Crystal & Symmetry & Case & Theory & Result \\
\hline
BeHg$_6$Te$_7$ & R3, no. 146 & - & GGA-PBEsol & elastic stiffness c44 13.63 GPa; Hill-averaged Poisson ratio 0.340; longitudinal sound speed in the polycrystalline material 2.894 km/s; polycrystalline transverse sound velocity 1.425 km/s; Debye temperature derived from elastic moduli 149.5 K \\
ordered In$_{0.8}$Ga$_{0.2}$N & R-3m, no. 166 & - & MACE-MPA-0 (machine-learned potential) & elastic stiffness c44 88.35 GPa; Hill-averaged Poisson ratio 0.287; longitudinal sound speed in the polycrystalline material 6.030 km/s; polycrystalline transverse sound velocity 3.293 km/s; Debye temperature derived from elastic moduli 473.6 K \\
BaIn6Si2 & P4/mmm & - & PET-OMAD-S (machine-learned potential) & elastic stiffness c44 11.60 GPa; Hill-averaged Poisson ratio 0.411; longitudinal sound speed in the polycrystalline material 2.891 km/s; polycrystalline transverse sound velocity 1.122 km/s; Debye temperature derived from elastic moduli 129.0 K \\
Li$_3$In & I4/mmm, no. 139 & on the lattice of Pd3In & HSE06 hybrid DFT & elastic stiffness c44 42.54 GPa \\
RuPt4Zn & P4/mmm & - & PET-OMat-S (machine-learned potential) & elastic stiffness c44 93.32 GPa; Hill-averaged Poisson ratio 0.327; longitudinal sound speed in the polycrystalline material 4.411 km/s; polycrystalline transverse sound velocity 2.237 km/s; Debye temperature derived from elastic moduli 303.2 K \\
BaPbTe$_2$ & P4/mmm, no. 123 & - & PET-OMAD-S (machine-learned potential) & elastic stiffness c44 7.45 GPa; Hill-averaged Poisson ratio 0.306; longitudinal sound speed in the polycrystalline material 3.009 km/s; polycrystalline transverse sound velocity 1.590 km/s; Debye temperature derived from elastic moduli 157.4 K \\
Cd5SeTe4 & I-4m2 & - & MACE-MPA-0 (machine-learned potential) & elastic stiffness c44 17.64 GPa; Hill-averaged Poisson ratio 0.343; longitudinal sound speed in the polycrystalline material 3.041 km/s; polycrystalline transverse sound velocity 1.488 km/s; Debye temperature derived from elastic moduli 151.5 K \\
Y$_5$FeAg$_4$ & P4/mmm, no. 123 & - & MACE-MPA-0 (machine-learned potential) & elastic stiffness c44 33.32 GPa; Hill-averaged Poisson ratio 0.290; longitudinal sound speed in the polycrystalline material 3.991 km/s; polycrystalline transverse sound velocity 2.171 km/s; Debye temperature derived from elastic moduli 251.7 K \\
AuCuIn2Pb4 & P3m1 & - & PET-MAD-S 1.6 (machine-learned potential) & elastic stiffness c44 15.85 GPa; Hill-averaged Poisson ratio 0.376; longitudinal sound speed in the polycrystalline material 2.586 km/s; polycrystalline transverse sound velocity 1.154 km/s; Debye temperature derived from elastic moduli 129.4 K \\
ordered AlP$_{0.5}$As$_{0.25}$Sb$_{0.25}$ & P3m1, no. 156 & - & PET-OMat-S (machine-learned potential) & elastic stiffness c44 31.87 GPa; Hill-averaged Poisson ratio 0.271; empirically predicted hardness H$_V$ 5.360 GPa; longitudinal sound speed in the polycrystalline material 5.923 km/s; polycrystalline transverse sound velocity 3.321 km/s; Debye temperature derived from elastic moduli 383.4 K \\
Fe$_3$Co$_3$Pd$_2$ & P4mm, no. 99 & - & MACE-MPA-0 (machine-learned potential) & elastic stiffness c44 101.2 GPa; Hill-averaged Poisson ratio 0.324; longitudinal sound speed in the polycrystalline material 5.312 km/s; polycrystalline transverse sound velocity 2.710 km/s; Debye temperature derived from elastic moduli 387.3 K \\
K$_5$HF$_4$ & R-3m, no. 166 & - & PET-MAD-S 1.6 (machine-learned potential) & elastic stiffness c44 22.82 GPa; Hill-averaged Poisson ratio 0.235; longitudinal sound speed in the polycrystalline material 4.815 km/s; polycrystalline transverse sound velocity 2.835 km/s; Debye temperature derived from elastic moduli 348.3 K \\